Relaxed structures from a DFT study of an O vacancy near the interface of HfO2/SiO2 on Si(001)

They can include metastable forms and reference structures, such as a clean host or a free molecule. Learned potentials proposed many of the starting structures, and made any amorphous part.

A periodic cell (H4Hf33O129Si122, charge +1, net moment 1 μB), relaxed in HSE06:
288
Lattice="10.8885 0 0 0 10.8885 0 1.0762 -0.3654 37.9438" pbc="T T T"
O 2.906 2.746 0.149
O 8.402 8.184 0.196
Si 4.074 3.88 0.287
Si 2.073 7.083 0.347
Si 9.558 9.324 0.299
Si 4.16 9.428 0.421
Si 1.654 1.75 0.462
Si 7.285 7.04 0.489
Si 7.552 1.835 0.617
Si 9.236 3.591 0.651
Si 2.889 0.075 1.638
Si 0.315 8.165 1.55
Si 8.542 0.052 1.734
Si 5.716 2.824 1.674
Si 3.076 5.494 1.709
Si 5.692 8.229 1.735
Si 8.366 5.429 1.793
Si 0.16 2.787 1.888
Si 4.325 1.409 2.991
Si 9.846 6.821 3
Si 1.591 9.55 3.009
Si 1.618 4.193 3.078
Si 4.401 6.83 3.116
Si 7.089 9.599 3.05
Si 9.838 1.319 3.216
Si 6.98 4.149 3.158
Si 5.684 0.052 4.386
Si 8.397 2.739 4.437
Si 2.979 2.767 4.381
Si 0.266 5.516 4.444
Si 2.973 8.209 4.384
Si 8.457 8.189 4.367
Si 0.309 -0.038 4.5
Si 5.693 5.497 4.534
Si 1.656 1.394 5.786
Si 7.033 1.39 5.777
Si 4.303 4.106 5.8
Si 9.783 4.115 5.772
Si 1.623 6.869 5.779
Si 7.109 6.862 5.801
Si 9.784 9.516 5.797
Si 4.339 9.565 5.76
Si 8.409 0.019 7.105
Si 0.259 2.746 7.125
Si 5.684 2.749 7.132
Si 2.958 5.491 7.129
Si 5.711 8.211 7.132
Si 2.999 0.036 7.153
Si 8.439 5.469 7.157
Si 0.255 8.176 7.158
Si 4.361 1.396 8.515
Si 9.762 1.378 8.467
Si 1.607 4.131 8.479
Si 7.045 4.1 8.489
Si 4.341 6.827 8.482
Si 9.791 6.824 8.528
Si 1.617 9.546 8.491
Si 7.074 9.567 8.493
Si 11.099 -0.008 9.817
Si 8.389 2.719 9.839
Si 2.997 2.798 9.822
Si 5.69 5.459 9.848
Si 2.993 8.193 9.846
Si 5.736 0.037 9.857
Si 11.142 5.454 9.871
Si 8.411 8.193 9.861
Si 1.605 1.391 11.056
Si 9.727 4.095 11.177
Si 1.626 6.831 11.204
Si 7.029 6.832 11.201
Si 4.396 9.546 11.185
Si 7.068 1.369 11.273
Si 4.356 4.117 11.256
Si 9.747 9.548 11.252
Si 3.007 0.095 12.383
Si 11.099 2.661 12.411
Si 8.38 5.476 12.545
Si 5.711 2.735 12.636
Si 3.002 5.522 12.589
Si 5.719 8.186 12.616
Si 11.145 8.18 12.561
Si 8.366 -0.034 12.679
Si 1.564 4.046 13.69
Si 1.708 9.611 13.723
Si 4.317 1.316 13.913
Si 9.823 1.329 13.905
Si 9.765 6.821 13.913
Si 7.052 4.134 13.988
Si 4.293 6.92 14.032
Si 7.037 9.485 14.136
Si 2.652 2.512 15.038
Si 10.965 5.181 15.046
Si 0.594 0.183 15.136
Si 8.757 2.98 15.145
Si 3.317 8.774 15.194
Si 5.128 10.401 15.216
Si 5.892 5.761 15.289
Si 8.265 7.846 15.438
O 1.599 1.388 15.587
O 9.871 4.085 15.656
O 7.086 6.769 15.757
H 0.857 5.8 16.14
O 3.069 3.32 16.389
O 8.171 2.21 16.468
O 11.235 10.245 16.54
H 5.401 -0.062 16.619
O 5.172 5.364 16.702
O 2.525 8.646 16.664
O 8.934 8.095 16.934
Si 1.314 9.349 17.498
Si 2.59 3.374 17.925
O 6.461 3.485 17.947
Si 7.869 2.691 17.971
O 10.052 5.91 17.977
O 1.069 3.967 18.06
Si 5.316 4.609 18.104
Si 9.815 7.501 18.16
O 11.251 8.24 18.2
O 9.215 3.47 18.476
O 2.667 1.898 18.558
O 3.822 4.201 18.614
Si 10.501 4.481 18.605
O 1.988 10.241 18.676
O 7.527 1.437 18.911
O 5.93 5.531 19.297
Si 2.065 0.745 19.488
O 9.042 7.724 19.609
O 11.444 1.235 19.871
O 6.674 10.034 19.944
Si 7.546 0.504 20.205
O 10.705 4.703 20.19
O 9.128 0.192 20.461
Si 6.354 5.143 20.802
O 2.917 0.585 20.852
Si 10.393 0.983 21.036
O 7.798 4.515 21.123
Si 9.201 7.943 21.201
Hf 5.993 8.757 21.249
O 5.276 4.11 21.471
O 6.326 6.61 21.52
O 7.061 1.188 21.582
O 10.352 8.899 21.63
O 3.264 5.716 21.724
Hf 9.707 4.418 21.786
O 10.023 2.363 21.889
O 4.164 8.194 21.964
O 7.834 8.498 22.004
O 9.32 6.532 22.06
O 2.82 3.139 22.215
Si 3.898 4.325 22.244
O 1.566 7.66 22.188
O 11.059 0.243 22.324
Si 3.022 7.141 22.417
O 5.419 10.221 22.524
Hf 3.103 1.007 22.758
O 11.273 4.772 23.122
Hf 0.693 9.204 23.127
Hf 7.564 6.575 23.288
O 2.589 9.938 23.284
Hf 6.553 0.835 23.456
O 4.871 1.921 23.51
O 1.554 1.78 23.739
Hf 10.406 1.494 23.923
O 3.862 4.533 23.912
O 8.849 4.809 23.926
O 6.464 4.991 23.919
O 8.38 1.946 23.985
O 3.356 7.139 24.087
O 5.888 7.557 24.094
Hf 4.455 9.153 24.088
Hf 1.822 3.792 24.158
Hf 10.447 5.986 24.668
O 11.439 7.804 24.666
O 10.537 10.553 24.722
O 8.725 7.354 24.756
O 6.21 10.145 24.832
O 3.713 0.362 25.05
Hf 7.504 3.564 25.012
Hf 5.026 5.917 25.053
O 10.946 3.047 25.233
O 1.405 5.465 25.423
O 6.527 1.678 25.49
Hf 4.495 2.218 25.645
O 2.656 2.989 25.9
O 3.606 8.801 25.948
O 5.587 4.016 26.023
Hf 2.118 7.324 26.026
O 6.621 6.371 26.496
O 9.824 5.944 26.571
O 8.478 9.626 26.621
Hf 6.754 -0.212 26.7
O 3.829 6.137 26.662
O 1.36 0.73 26.807
Hf 8.398 7.452 26.75
Hf 10.438 10.353 26.779
O 7.968 3.761 26.919
O 1.239 9.108 26.868
Hf 2.988 10.495 26.866
O 9.825 1.394 27.005
Hf 0.848 2.649 27.109
O 4.597 1.028 27.35
O 5.93 9.147 27.631
Hf 6.561 4.893 27.928
O 1.8 6.818 28.037
O 10.016 7.899 27.976
O 7.16 1.141 28.172
O 10.337 3.865 28.21
O 2.141 3.719 28.29
Hf 8.817 2.446 28.379
Hf 3.239 5.316 28.463
O 4.844 3.92 28.579
O 8.114 6.137 28.55
Hf 10.042 5.839 28.757
O 2.698 9.825 28.822
O 10.538 10.298 28.853
Hf 0.825 8.524 28.969
Hf 5.501 1.901 29.229
O 11.675 1.838 29.365
O 7.235 3.415 29.373
Hf 5.791 8.731 29.533
O 5.571 6.456 29.688
O 3.581 1.627 29.842
O 5.321 -0.147 29.889
O 11.032 6.994 30.137
O 7.615 8.847 30.163
O 9.154 1.865 30.277
Hf 2.162 2.981 30.26
O 2.62 5.12 30.299
Hf 3.385 10.52 30.525
Hf 10.769 0.455 30.573
O 9.476 4.646 30.804
O 4.185 8.65 30.756
O 0.904 9.433 30.864
O 5.768 2.514 31.24
Si 5.824 6.137 31.32
Hf 7.855 3.236 31.382
O 1.827 0.943 31.639
O 6.825 4.966 31.654
O 0.948 3.728 31.756
Si 7.721 8.551 31.762
O 3.433 3.476 32.005
O 6.346 7.6 31.993
Si 10.478 4.558 32.06
O 9.084 7.858 32.133
O 9.725 0.009 32.218
O 4.423 6.095 32.155
Hf 11.083 7.971 32.171
O 2.229 7.35 32.318
Hf 2.401 5.291 32.398
Si 4.736 2.682 32.506
O 7.754 1.712 32.629
O 11.144 5.902 32.639
O 7.335 9.9 32.556
O 3.119 9.922 32.665
Hf 3.971 8.05 32.814
O 4.141 1.205 32.859
Si 8.32 0.253 32.989
Si 2.659 0.544 33.025
O 9.69 3.682 33.194
O 5.37 3.374 33.826
O 11.178 8.914 33.905
O 2.58 5.278 34.342
O 1.894 0.77 34.38
O 8.322 0.182 34.609
O 3.729 7.573 34.703
Si 10.042 3.484 34.838
O 11.546 2.871 35.104
O 3.493 2.538 35.343
O 9.512 7.545 35.336
O 8.794 2.629 35.358
Si 5.11 2.851 35.371
O 9.928 4.966 35.45
Si 2.662 6.518 35.381
Si 10.95 8.307 35.379
O 6.224 1.651 35.495
Si 1.977 1.95 35.508
Si 8.763 6.129 35.524
Si 7.829 1.342 35.622
O 1.232 7.226 35.596
O 5.439 3.845 36.617
O 10.975 9.321 36.663
O 2.984 5.941 36.857
O 7.97 6.072 36.948
O 1.906 1.263 36.961
O 8.147 0.856 37.11
H 5.879 9.646 37.157
H 10.813 3.601 37.259
O 4.148 7.939 37.873

A periodic cell (H4Hf33O129Si122), relaxed in HSE06:
288
Lattice="10.8885 0 0 0 10.8885 0 1.0762 -0.3654 37.9438" pbc="T T T"
O 8.306 8.171 0.125
O 2.841 2.743 0.174
Si 9.489 9.284 0.211
Si 4.002 3.882 0.319
Si 7.165 7.034 0.35
Si 1.569 1.761 0.443
Si 1.97 7.048 0.364
Si 4.054 9.408 0.397
Si 7.483 1.834 0.608
Si 9.155 3.597 0.623
Si 0.216 8.153 1.534
Si 2.796 0.07 1.613
Si 8.486 0.029 1.678
Si 5.644 2.811 1.68
Si 8.248 5.441 1.714
Si 2.996 5.485 1.732
Si 5.618 8.218 1.681
Si 0.078 2.795 1.87
Si 4.241 1.393 2.976
Si 9.734 6.809 2.962
Si 1.502 9.545 2.987
Si 7.02 9.587 3.002
Si 1.535 4.183 3.081
Si 6.908 4.159 3.133
Si 4.335 6.837 3.099
Si 9.76 1.307 3.181
Si 8.375 8.186 4.343
Si 5.615 0.038 4.355
Si 8.325 2.738 4.407
Si 2.903 2.756 4.373
Si 0.171 5.516 4.42
Si 2.898 8.212 4.363
Si 0.233 -0.037 4.482
Si 5.623 5.5 4.519
Si 6.959 1.387 5.749
Si 4.269 9.561 5.742
Si 1.583 1.386 5.777
Si 4.232 4.103 5.784
Si 9.709 4.108 5.757
Si 1.543 6.867 5.753
Si 7.037 6.86 5.79
Si 9.708 9.512 5.775
Si 2.934 0.034 7.141
Si 8.338 0.019 7.086
Si 5.617 2.746 7.115
Si 11.078 2.745 7.114
Si 2.883 5.491 7.109
Si 8.37 5.466 7.144
Si 5.64 8.21 7.121
Si 11.073 8.177 7.141
Si 4.297 1.395 8.504
Si 9.694 1.375 8.455
Si 1.541 4.131 8.47
Si 6.979 4.096 8.477
Si 4.271 6.824 8.469
Si 9.727 6.821 8.516
Si 1.552 9.543 8.478
Si 7.008 9.567 8.482
Si 11.037 -0.007 9.805
Si 8.328 2.72 9.832
Si 2.935 2.8 9.814
Si 5.626 5.459 9.836
Si 2.932 8.194 9.837
Si 5.675 0.039 9.85
Si 11.08 5.456 9.865
Si 8.349 8.192 9.852
Si 1.544 1.392 11.049
Si 9.668 4.095 11.176
Si 1.568 6.832 11.198
Si 6.97 6.828 11.196
Si 4.338 9.545 11.18
Si 9.689 9.548 11.243
Si 7.009 1.37 11.269
Si 4.298 4.118 11.251
Si 2.949 0.097 12.377
Si 11.045 2.664 12.412
Si 8.32 5.473 12.55
Si 5.657 2.741 12.635
Si 2.95 5.527 12.586
Si 5.667 8.188 12.614
Si 11.091 8.184 12.556
Si 8.313 -0.031 12.675
Si 1.517 4.048 13.689
Si 1.655 9.614 13.722
Si 4.262 1.319 13.906
Si 9.771 1.329 13.906
Si 9.715 6.824 13.908
Si 6.998 4.13 14.003
Si 4.244 6.923 14.034
Si 6.993 9.484 14.136
Si 2.609 2.524 15.047
Si 10.917 5.185 15.042
Si 0.547 0.189 15.142
Si 8.709 2.971 15.164
Si 3.269 8.782 15.193
Si 5.082 10.406 15.207
Si 5.843 5.768 15.301
Si 8.233 7.849 15.451
O 1.549 1.4 15.576
O 9.82 4.091 15.638
O 7.046 6.776 15.743
H 0.809 5.807 16.133
O 3.035 3.325 16.393
O 8.161 2.198 16.495
O 11.201 10.259 16.547
H 5.354 -0.052 16.608
O 5.129 5.397 16.717
O 2.487 8.666 16.662
O 8.905 8.086 16.941
Si 1.286 9.373 17.515
Si 2.579 3.383 17.943
O 6.464 3.528 17.901
Si 7.859 2.714 17.997
O 10.046 5.922 17.992
O 1.063 3.986 18.072
Si 5.312 4.636 18.12
Si 9.792 7.51 18.183
O 11.224 8.259 18.2
O 9.217 3.485 18.471
O 2.661 1.904 18.564
O 3.82 4.206 18.616
Si 10.497 4.498 18.64
O 1.97 10.265 18.678
O 7.481 1.495 18.963
O 5.94 5.55 19.302
Si 2.071 0.759 19.52
O 9.028 7.745 19.624
O 0.57 1.256 19.905
O 6.675 10.071 19.971
O 10.705 4.72 20.214
Si 7.544 0.54 20.25
O 9.135 0.239 20.445
Si 6.383 5.171 20.815
O 2.941 0.587 20.864
Si 10.393 1.012 21.065
O 7.823 4.517 21.094
Si 9.21 7.97 21.223
Hf 6.015 8.788 21.293
O 5.283 4.146 21.455
O 6.382 6.644 21.514
O 7.089 1.202 21.642
O 10.375 8.92 21.618
O 3.263 5.746 21.682
Hf 9.713 4.444 21.832
O 10.033 2.394 21.905
O 4.175 8.219 21.906
O 7.863 8.545 22.037
O 9.321 6.558 22.073
O 2.852 3.141 22.189
Si 3.894 4.356 22.217
O 1.58 7.699 22.153
O 11.034 0.257 22.35
Si 3.034 7.174 22.381
O 5.439 10.25 22.573
Hf 3.146 1.03 22.783
Hf 0.713 9.219 23.138
O 11.277 4.782 23.16
Hf 7.585 6.621 23.335
O 2.604 9.952 23.283
Hf 6.587 0.848 23.531
O 4.902 1.941 23.57
O 1.588 1.804 23.732
O 3.847 4.581 23.872
O 6.481 4.998 23.855
Hf 10.439 1.519 23.963
O 8.414 1.974 24.027
O 8.859 4.853 23.954
O 3.364 7.182 24.049
O 5.895 7.594 24.062
Hf 4.467 9.176 24.113
Hf 1.845 3.813 24.19
Hf 10.427 6.02 24.733
O 11.473 7.805 24.656
O 8.728 7.427 24.801
O 10.65 10.604 24.772
O 6.238 10.152 24.898
O 3.737 0.334 25.048
Hf 5.054 5.908 25.014
Hf 7.511 3.599 25.054
O 10.998 3.036 25.281
O 6.574 1.677 25.538
O 1.376 5.463 25.458
Hf 4.539 2.2 25.711
O 2.704 2.996 25.915
O 5.591 4.003 25.956
Hf 2.175 7.288 26.003
O 3.715 8.756 25.988
O 6.699 6.269 26.366
O 3.767 5.997 26.532
O 9.781 5.967 26.608
O 8.612 9.755 26.571
Hf 6.83 -0.24 26.765
Hf 8.308 7.572 26.806
Hf 10.536 10.413 26.84
O 1.464 0.759 26.905
O 1.299 9.098 26.854
Hf 3.044 10.459 26.875
O 7.974 3.741 26.957
O 9.92 1.435 27.12
Hf 0.91 2.684 27.173
O 4.676 0.917 27.355
O 6.46 8.853 27.584
Hf 6.511 4.924 27.941
O 1.932 6.832 28.039
O 10.016 7.907 28.014
O 7.223 1.147 28.212
O 10.379 3.892 28.238
O 2.213 3.725 28.374
Hf 8.848 2.488 28.452
O 4.887 3.694 28.497
Hf 3.405 5.409 28.516
O 8.05 6.174 28.567
Hf 9.987 5.857 28.731
O 2.954 9.594 28.752
O 5.209 6.415 28.894
Hf 0.939 8.488 28.925
O 10.74 10.274 28.9
Hf 5.539 1.832 29.25
Hf 5.739 8.409 29.438
O 11.722 1.806 29.472
O 7.27 3.475 29.465
O 5.36 10.53 29.714
O 3.658 1.474 29.927
O 11.141 6.92 30.117
Hf 2.275 2.908 30.24
O 9.193 1.78 30.316
O 7.415 8.35 30.326
O 2.87 5.106 30.408
Hf 3.454 10.31 30.537
Hf 10.769 0.434 30.691
O 9.451 4.668 30.747
O 1.457 9.293 30.801
O 4.424 8.53 30.986
O 9.834 9.079 31.218
O 5.748 2.647 31.289
Hf 7.817 3.308 31.482
O 0.934 3.717 31.635
Si 8.307 8.707 31.61
O 1.913 0.843 31.68
Si 10.467 4.533 31.97
Hf 11.376 7.94 32.012
O 3.384 3.424 32.127
O 2.499 7.168 32.315
O 7.677 9.995 32.346
O 7.254 4.944 32.443
Hf 2.297 5.167 32.402
O 9.974 0.483 32.545
O 8.39 7.361 32.52
Si 4.747 2.7 32.58
O 11.151 5.874 32.586
O 7.687 1.764 32.688
O 3.256 9.9 32.821
Si 8.441 0.386 33.029
O 4.226 1.215 32.976
Si 2.744 0.53 33.062
O 9.732 3.636 33.119
Hf 4.118 8.072 33.056
O 5.846 7.086 33.195
Si 7.297 6.343 33.265
O 11.194 8.738 33.818
O 5.323 3.45 33.9
O 2.654 5.258 34.334
O 1.906 0.814 34.376
O 8.183 0.158 34.624
Si 9.964 3.494 34.774
O 3.497 7.654 34.881
O 11.489 2.938 35.105
O 8.755 2.594 35.315
O 9.673 4.985 35.308
Si 8.543 6.191 35.335
O 9.367 7.582 35.272
Si 10.864 8.19 35.301
O 3.426 2.604 35.403
Si 5.041 2.897 35.416
Si 2.532 6.463 35.412
O 6.145 1.691 35.548
Si 1.916 1.992 35.493
Si 7.746 1.348 35.614
O 1.013 6.988 35.576
O 10.957 9.228 36.579
O 5.377 3.885 36.67
O 7.796 6.135 36.799
O 2.841 5.886 36.899
O 1.817 1.299 36.951
O 8.073 0.87 37.107
H 5.751 9.616 37.117
H 10.716 3.606 37.224
O 4.05 7.898 37.892
